Computed values

isolated neutral Ga–Au diatomic system, lowest electronic state obtained, classical binary collision, repulsive part of the potential only, energy in the centre-of-mass frame by scalar-relativistic CCSD(T) (remark: not checked against measurements) -> transport cross-section σtr at E = 100 eV 4.72 Å², transport cross-section σtr at E = 300 eV 3.07 Å²
SiO₂(101) surface (α-cristobalite) bearing 4.9 OH/nm² as single silanols, reaction O-SiMe3* + MoO2Cl2 → O-MoO2Cl* + SiMe3Cl (inhibitor's displacement; following O-H* + SiMe3(NMe2) → O-SiMe3* + HNMe2; the grafted Si is bonded to one O of the surface), 1.63 nm² simulation cell by r2SCAN+rVV10 (remark: not checked against measurements) -> adsorption energy before reaction (negative if bound) -0.70 eV, ΔE_rxn from the separated reactants to the separated products 0.17 eV, reaction energy excluding product desorption (separated reactants to adsorbed products) -0.40 eV, E_des of the gaseous product 0.57 eV
interstitial F in amorphous Ga-Zn oxide (Ga:Zn = 1:5), mean over sites, Fermi level at the conduction band minimum, against ½F2 by DD-PBE0 (remark: a learned potential made the glass; not checked against measurements) -> energy of formation for charge state -1 -3.98 eV
the reaction CH3CNCH3* + O* → CH3NCCH2* + OH* on Cu(111) by harmonic transition-state theory on optB88-vdW//rev-vdW-DF2 (remark: the same calculation in rev-vdW-DF2 missed its lab check on barriers) -> base-10 logarithm of the per-site forward rate constant in s⁻¹ at 200 °C and unit coverages 5.3, base-10 logarithm of the per-site forward rate constant in s⁻¹ at 300 °C and unit coverages 6.4, base-10 logarithm of the per-site forward rate constant in s⁻¹ at 400 °C and unit coverages 7.2, log10(k_rev/s⁻¹) at 300 °C, per site at unit coverages 9.4
β-Si₃N₄(0001) with 6.0 NH₂ per nm² and 6.0 NH per nm², after exchanging 4.0 NH₂ per nm² for F, in-plane supercell area: 1.50 nm2 by r2SCAN+rVV10 -> mean net atomic charge (Bader) of added F with 1 Si neighbors -0.89 e, mean bonded F-Si interatomic distance, added F attached to 1 Si 1.601 Å
second transition state in the aqueous cleavage of the Si-C bond of Si(OH)3-CH2SiH3 (a cluster model of SiC or SiCO) by F⁻, 2 further explicit waters, etchant at 1 mol/L, associative path; at this point: Si-C breaks and H transfer by ωB97M-V/SMD//B3LYP-D4 -> Si–C(leaving group) Wiberg bond index 0.14, central Si atomic charge (IAO) 1.96 e, leaving-carbon IAO charge -1.23 e
4H-SiC, substitutional titanium on the carbon site, 4H crystal, +2 charged defect, Ti relaxes away from the C h-site, interstitial-like with an adjacent vacancy, no scattering by free electrons or holes, direction-averaged by HSE06 (partly with r2SCAN force constants) + T-matrix and Boltzmann transport (remark: the same calculation in r2SCAN missed its lab check on dopants that give free carriers; the defect's scattering is probably a little low; from a small supercell, whose images affect the defect strongly) -> κph (T = 300 K, n_def = 1 × 10¹⁷ cm⁻³) 469 W/(m·K), κL at 300 K with 1 × 10¹⁸ defects/cm³ 447 W/(m·K), κ_lat(300 K) at a defect concentration of 1×10¹⁹ cm⁻³ 335 W/(m·K), κL at 300 K with 1 × 10²⁰ defects/cm³ 165 W/(m·K)
the gas-phase dissociative ionization e⁻ + Si(CH2SiMe3)F3 → SiF3⁺ + CH2SiMe3 + 2 e⁻ by r2SCAN-D4//ωB97X-D3(BJ) (remark: not checked against measurements) -> thermochemical threshold at 0 K 13.36 eV
amorphous SiOCN with 11% H (modelled as Si40O40N18C10H14), reaction Si-O + H2 → Si-H + H-O of one molecule with one Si-O bond, lowest found in a search over such bonds by PBE0-D3(BJ) on r2SCAN+rVV10 geometries (remark: barely checked against measurements; the glass is a bond-switching model; probably about 0.2 eV too low, to judge by coupled cluster on molecules) -> TS energy (relative to the isolated molecule and bare glass) 1.63 eV
gas-phase dissociation B(OMe) → B + OCH3 by PBE0-D3(BJ)//ωB97X-D3(BJ) (remark: not checked against measurements) -> bond strength (BDE, 0 K) 6.10 eV
NH₃-aided aqueous reaction of water with the GaN model cluster Ga(OH)₂(H₂O)-NHGa(OH)₂(H₂O) that breaks the Ga–N bond, hydrolytic pathway, 1 M etchant, 3 added explicit waters by ωB97M-V/SMD//B3LYP-D4 (remark: this method missed its lab check; includes the metal's uptake of water; the metal may hold too few waters; forms with a further bridge, which can be much lower, were left out) -> electronic energy of the reactant complex relative to the isolated reactants -112.4 kJ/mol, electronic barrier to Ga–N bond scission measured from the separated reactants -40.0 kJ/mol, product complex (PC) electronic energy relative to infinitely separated reactants -112.8 kJ/mol
additional aluminum atom in the amorphous Al₃O₃N matrix, charge q = +3, average of all cells by PBEsol on r2SCAN geometries (remark: not checked against measurements; a learned potential made the glass; a lower path may be missing) -> ΔE‡ for 10 Å migration from the lowest-energy site 2.94 eV
gas-phase electron-impact dissociative ionization InH₂(NiPr₂) + e⁻ → H⁺ + InH(NiPr₂) + 2e⁻ by PBE0-D3(BJ)//ωB97X-D3(BJ) (remark: not checked against measurements) -> thermochemical threshold at 0 K 16.53 eV
diamond cubic Si, carbon–carbon complex (C_Si–Cᵢ), charge -1, spin 1/2, about C2v symmetry, nucleus: Si with 1 C at 1.89 Å and 3 Si at 2.35 to 2.42 Å, 1.89 Å from the atom with the most spin, mean of 2 alike by r2SCAN on HSE06 geometries (remark: the isotropic part lacks core polarization) -> isotropic hyperfine constant a(²⁹Si) 33.7 MHz, anisotropic ²⁹Si hyperfine constant b (A∥ = a + 2b) -0.88 MHz
elementary step cyclo[CCCH₂CH₂CCCH₂CH₂]* → cyclo[CCCH₂CH₂CCCH₂CH]* + H* on the Ir(211) surface by harmonic transition-state theory on RPBE//rev-vdW-DF2 -> log10(k1/s⁻¹), forward step, T = 200 °C 7.0, log10(k1/s⁻¹), forward step, T = 300 °C 8.0, log10(k1/s⁻¹), forward step, T = 400 °C 8.8, log10(k_rev/s⁻¹) at 300 °C, per site at unit coverages 3.6
NH₃(ads) → NH₂(ads) + H(ads) on Mo(110) at a Cl precoverage of 8.9 nm⁻², periodic surface cell of 1.12 square nanometres by RPBE//rev-vdW-DF2 (remark: the layer rearranges into a higher form than its reference, and a lower one may exist; the barrier may be too high, as the path starts above the reactants' lowest state) -> reverse activation barrier from the separately adsorbed products 1.21 eV
PO* + * → O* + P* on Rh(111), with * a surface site by harmonic transition-state theory on rev-vdW-DF2 (remark: this method missed its lab check on barriers) -> log10(k1/s⁻¹), forward step, T = 200 °C -1.3, log10(k1/s⁻¹), forward step, T = 300 °C 1.1, log10(k1/s⁻¹), forward step, T = 400 °C 2.8, log10(k_rev/s⁻¹) at 300 °C, per site at unit coverages 3.2
hexagonal molybdenum phosphide (MoP) in P6̄m2, freestanding 1.12 nm thick membrane with (101̄0) surface orientation, made, 8 atomic layers thick, inequivalent surfaces, P-terminated top covered by an ordered nitrogen overlayer at 9.7 atoms nm⁻² by r²SCAN (remark: the adsorbed layer is unstable against desorbing as molecules) -> vertical distance of nitrogen above the slab's uppermost atom 0.73 Å, smallest N adatom–P nearest-neighbour separation 1.75 Å
rutile TiO2 with 1 Dy for Ti and 1 interstitial H in 8 formula units, lowest arrangement found, stress-free, space group P1, the ideal rutile cell's axes a ≤ b by r2SCAN+rVV10 (remark: not checked against measurements; the cell is polar, so this may be a frozen ferroelectric's response; undoped rutile TiO2 comes out much too soft; includes local shifts around the defects) -> ionic polarization calculated from formal charges 16.6 μC/cm²
the gas-phase reaction InBr3(py) → InBr3 + pyridine, py: pyridine by CCSD(T)//PBE0-D3(BJ) -> reaction enthalpy for bond cleavage at 298 K 131.4 kJ/mol
a free-standing (0001) film of 6 cation layers cut from α (corundum, R-3c) Ga2O3, indexed on a 5.0 × 5.0 × 13.4 Å cell, with 2 H2O taken up on each face per 22 Å² cell by LDA on r2SCAN+rVV10 geometries (remark: not checked against measurements) -> energy relative to the bulk β (C2/m) phase and free H2O at 0 K -198.2 meV per cation, energy of the crystal that it was cut from relative to the bulk β (C2/m) phase -6.1 meV per cation
gaseous NCO, name: the neutral radical of the isocyanato ligand by PBE0-D3(BJ)//ωB97X-D3(BJ) (remark: not checked against measurements) -> IP_vert 12.02 eV, electron affinity (vertical) 3.29 eV, anion VDE 3.57 eV
atomic F on O-precovered Ru(0001) (9.8 O/nm²), periodic surface cell of 1.02 square nanometres by rev-vdW-DF2 -> net QTAIM charge on the adsorbate -0.56 e, adsorption-induced work function shift Δφ 0.32 eV, largest harmonic frequency of the adsorbed species 515 cm-1
Zr5SiSb3 in P63/mcm, r2SCAN structure by LAK -> ⟨vF⟩ 3.99 ×10⁵ m/s
TS1 (aqueous Sc–O cleavage by HF₂⁻, Sc(OH)F(H₂O)-OSc(OH)₂(H₂O) cluster model of Sc₂O₃), 3 further explicit waters, etchant at 1 mol/L, a path on which the metal first binds the new group; at this point: Sc-F forms by B3LYP-D4/C-PCM -> d(Sc–O) for the bond to the leaving group 2.080 Å, modulus of the imaginary frequency ωi 86 cm-1, forming Sc–F bond distance 3.011 Å, angle between the incoming and leaving groups at the reaction center 85 degrees
gaseous Mo(O)HCl⁺, quartet, rearranged, cation of: chlorohydridooxomolybdenum by ωB97X-D3(BJ) -> Hirshfeld charge on Mo 0.99 e, Hirshfeld charge on O -0.24 e, Hirshfeld charge on H 0.26 e, Hirshfeld charge on Cl -0.01 e, Hirshfeld ρs(Mo) 2.90, Hirshfeld ρs(O) 0.02
gaseous Se(OH)(OEt), name: ethoxo(hydroxo)selenium by ωB97M-V//ωB97X-D3(BJ) -> energy of the relaxed cation relative to the cation at the neutral geometry -0.46 eV
Cl atom elimination from TaCl₄(OH) upon gas-phase electron capture to leave the TaCl₃(OH)⁻ anion by ωB97M-V//ωB97X-D3(BJ) (remark: not checked against measurements; far from the other functionals; spin-contaminated) -> thermochemical threshold at 0 K 2.08 eV
methyl-terminated OSG (SiCOH) with Me/Si ≈ 0.67 (Si₂₇C₁₈O₄₅H₅₄ cell), reaction Si-CH3 + HBr → Si-Br + CH4 of one molecule with one Si-CH3 bond, after reaction at a single typical site (originally: bond length 1.84 Å, attacked Si with 3 O and 1 C neighbors, departing C with 3 H and 1 Si at 110°, 112° and 112° to the bond) by r2SCAN+rVV10 (remark: the glass is a bond-switching model) -> Bader charge on Si at the site of attack 3.14 e, Bader charge of the molecule-derived Br -0.70 e
rutile SnO₂, interstitial silicon, growth conditions chosen to minimise the dopant's formation energy, Si chemical potential -3.45 eV referenced to the element by r2SCAN with HSE06 band edges (remark: a lower state may be missing; not checked against measurements) -> E_f(q = +2, EF = E_VBM) -0.83 eV, E_f(q = +1, EF = E_VBM) 1.92 eV
Ti(CH3CH(CH3)O)2 adsorbed on Si-terminated C49-TiSi2(021) (axes a < c < b) by RPBE//rev-vdW-DF2 (remark: the same calculation in rev-vdW-DF2 missed its lab check; the surface itself rearranges) -> ΔE_form (ref. Ti(s), CH₄(g), H₂O(g), H₂(g)) 2.75 eV
additional copper atom in an a-C:H matrix with 36 atomic percent hydrogen, charge q = 0, average of all cells by r2SCAN+rVV10 on r2SCAN geometries (remark: not checked against measurements; the glass is a bond-switching model) -> ΔE‡ for 10 Å migration from the lowest-energy site 1.92 eV